Calculations on Al at the Ga position (Al_Ga) (next to 3 As and 1 P) in In5Ga3PAs7 in Pmm2, #25 (1 in 6) with HSE06 (remark: doubtful: it includes the strain energy of another functional's geometry) yield a substitution energy of -0.37 eV.

Calculations on Li at the W position (Li_W) in WAl5 in P6322, #182 (1 in 8) with mBEEF (remark: doubtful: it includes the strain energy of another functional's geometry) yield a substitution energy of 1.50 eV.

With MACE-MPA-0+D3(BJ) (machine-learned potential), we obtain for Pt at the Ag position (Pt_Ag) in AgHg2AlTe4 in I-42m, #121 (1 in 4) a substitution energy of 0.66 eV.

With vdW-DF, we obtain for Zr substituting for Ba (4-fold site) in palmierite-type Ba3Nb2O8 in R-3m (1 in 6) (remark: doubtful: it includes the strain energy of another functional's geometry) a substitution energy of 4.67 eV.

With r2SCAN+D4, we obtain for S substituting for Sb in Ba4SbBiO in I4mm (1 in 5) (remark: doubtful: it includes the strain energy of another functional's geometry) a substitution energy of -0.70 eV.

Calculations on Ag substituting for Zn (site 2 of 3) in Zn2SiO4-V in Imma (1 in 8) with MACE-MPA-0 (machine-learned potential) yield a substitution energy of 3.40 eV.

With MACE-MPA-0 (machine-learned potential), we obtain for Cs at the Ba position (Cs_Ba) in rhombohedral Ba2BiTaO6 (1 in 8) a substitution energy of 2.70 eV.

Calculations on Se at the Te position (Se_Te) in CdI2-type titanium(IV) telluride (1 in 18) with BEEF-vdW (remark: doubtful: it includes the strain energy of another functional's geometry) yield a substitution energy of -0.61 eV.

With PBEsol, we obtain for Sc at the Hf position (Sc_Hf) (8-fold site) in Hf5Ge3 in P63/mcm, #193 (1 in 20) a substitution energy of -0.15 eV.

With PBEsol, we obtain for Ga at the Tl position (Ga_Tl) (site 1 of 2) in TlInBr3 in R3, #146 (1 in 6) a substitution energy of 0.76 eV.

With r2SCAN, we obtain for Sb at the Te position (Sb_Te) in MgZn3Se3Te in P3m1, #156 (1 in 4) a substitution energy of 1.50 eV.

With r2SCAN, we obtain for I substituting for Te (4-fold site) in K6InTe4Cl in P63mc (1 in 8) a substitution energy of 0.29 eV.